Computed values

RPBE//rev-vdW-DF2 gives the reaction Al(Me-amd)(CH3)2* → Al(CH3)2* + Me-amd* on Ru(0001) (Me-amd: N,N'-dimethylacetamidinate) a TS energy vs. gas-phase reactant of 0.12 eV.
optB88-vdW//rev-vdW-DF2 predicts that the reaction N2H4* → NH2NH* + H* on Mo(110) precovered with 6.2 Br per nm² (1.12 nm² cell) (remark: the same calculation in rev-vdW-DF2 missed its lab check on clean surfaces' barriers; any barrier to entering the layer is left out) has a TS energy vs. gas-phase reactant of -0.74 eV.